Simulation summary

At the HSE06@PBE level, body-centered tetragonal ZnO (uniaxially strained by +2% along [001]) shows a calculated E$_{gap}$ of 2.52 eV. In experiments on unstrained ZnO (P63mc), the band gap is 3.34 eV.
According to DFT (PBE), orthorhombic ordered Mg$_{0.5}$Zn$_{0.5}$O in Cmmm (-0.8% (001) biaxial strain) has a calculated E$_{gap}$ of 1.99 eV. Experimentally, Mg0.5Zn0.5O (alloy) has a band gap of 4.5 eV (film, metastable solid solution).
According to HSE06@PBE, hexagonal KNaBeF$_4$ in P6$_3$ has a calculated E$_{gap}$ of 8.45 eV.
At the GW (G₀W₀@PBE) level, cubic PbTe in Fm-3m shows a calculated E$_{gap}$ of 1.00 eV. Experiment gives PbTe (Fm-3m) a band gap of 0.31 eV (rock salt, 300 K).